With r2SCAN meta-GGA, we obtain for ScSi(010)/Si(001) interface with Ga substituted for Si (0.42×10¹⁴ per cm²) (remark: the Fermi level reaches a band edge; an idealized interface; this method failed its lab check) a Schottky barrier height change for electrons relative to the clean interface of 0.00 eV.

Calculations on Au(111) on ZnF2(110) (rutile structure) with r2SCAN+rVV10 with HSE06 band edges yield an E<sub>c</sub> − E<sub>F</sub> at the interface of 1.49 eV.

With r2SCAN+rVV10, we obtain for the nickel(001)–γ-LiAlO2-structured lithium aluminate (100) interface (remark: this method failed a lab check: a work of adhesion's change between two substrates) an angle of contact of 130 degrees.

With r2SCAN+rVV10, we obtain for Fd-3m Ge(111) on P-1 Bi4O7(010) an interface separation energy of 1.43 J/m², a minimum interfacial distance of 1.77 Å and an interfacial dipole shift of 1.04 eV.

With r2SCAN+rVV10 with HSE06 band edges, we obtain for 1L platinum diselenide contacted by titanium carbide (100) (remark: this method failed a lab check: a barrier's change between two contacts, against spectra) an E<sub>c</sub> − E<sub>F</sub> at the interface of 0.648 eV and an E<sub>F</sub> − E<sub>v</sub> at the interface of 1.093 eV.

With r2SCAN+rVV10 with HSE06 band edges, we obtain for I4/mmm titanium trialuminide (112)/I4/mmm calcium peroxide (001) (remark: this method failed a lab check: a barrier's change between two metals on one substrate) an E<sub>c</sub> − E<sub>F</sub> at the interface of 1.75 eV and an E<sub>F</sub> − E<sub>v</sub> at the interface of 3.36 eV.

With r2SCAN with hybrid band edges, we obtain for the a-Zr<sub>0.6</sub>Zn<sub>0.4</sub>O<sub>1.6</sub>/4H-SiC interface (remark: a learned potential made the glass) a valence band lineup (4H-SiC measured from Zr<sub>0.6</sub>Zn<sub>0.4</sub>O<sub>1.6</sub>) of 1.809 eV.

Calculations on Im-3m chromium(110)/P-42<sub>1</sub>m barium tritelluride (100) with r2SCAN+rVV10 with HSE06 band edges (remark: this method failed a lab check: a barrier's change between two metals on one substrate) yield an E<sub>c</sub> − E<sub>F</sub> at the interface of 1.05 eV and an E<sub>F</sub> − E<sub>v</sub> at the interface of 0.33 eV.

With r2SCAN with HSE06 band edges, we obtain for a Ni<sub>3</sub>Sn<sub>4</sub> contact to InGaP<sub>2</sub>(110) (remark: this method failed its lab check) an E<sub>c</sub> − E<sub>F</sub> at the interface of 0.98 eV and an E<sub>F</sub> − E<sub>v</sub> at the interface of 0.75 eV.

With r2SCAN+rVV10, we obtain for a film of I4/mcm diiron boride (101) on R-3m arsenic(0001) an interface separation energy of 1.57 J/m², a minimum interfacial distance of 2.11 Å and a contact potential difference of -0.19 eV.

With r2SCAN with HSE06 band edges, we obtain for a lanthanum monosulfide contact to SiGe(100) (remark: this method failed its lab check) an E<sub>c</sub> − E<sub>F</sub> at the interface of 0.61 eV and an E<sub>F</sub> − E<sub>v</sub> at the interface of 0.43 eV.

Calculations on a zirconium monoarsenide contact to zinc oxide (000-1) with r2SCAN with HSE06 band edges (remark: this method failed its lab check) yield an E<sub>c</sub> − E<sub>F</sub> at the interface of -0.14 eV and an E<sub>F</sub> − E<sub>v</sub> at the interface of 2.64 eV.

With r2SCAN+rVV10 with HSE06 band edges, we obtain for I4/mcm cobalt distannide (100)/6H silicon carbide (0001)B (remark: this method failed a lab check: a barrier's change between two metals on one substrate) an E<sub>c</sub> − E<sub>F</sub> at the interface of 1.68 eV and an E<sub>F</sub> − E<sub>v</sub> at the interface of 1.23 eV.

Calculations on Y3Ta on amorphous ZrO2 with r2SCAN meta-GGA (remark: a learned potential made the glass; this method failed a lab check: effective work function on HfO₂) yield an effective metal work function of 3.550 eV.

Calculations on Ag₂BaGeS₄(100) [I4̄2m] with an Ag₂BaSnSe₄(010) [I222] overlayer with r2SCAN+rVV10 yield an interface separation energy of 0.82 J/m², a minimum interfacial distance of 2.84 Å and an interfacial dipole shift of 0.25 eV.

With r2SCAN+rVV10 with HSE06 band edges, we obtain for I-4 trinickel phosphide (101)/P2<sub>1</sub>2<sub>1</sub>2<sub>1</sub> germanium difluoride (101) (remark: this method failed a lab check: a barrier's change between two metals on one substrate) an E<sub>c</sub> − E<sub>F</sub> at the interface of 2.65 eV and an E<sub>F</sub> − E<sub>v</sub> at the interface of 2.49 eV.